Calculated properties

Crystal & Space group & Method & Energy of formation [eV per atom] \\
\hline
Tl2SnGeBr6 & P21/c & r2SCAN+rVV10 & -0.80 \\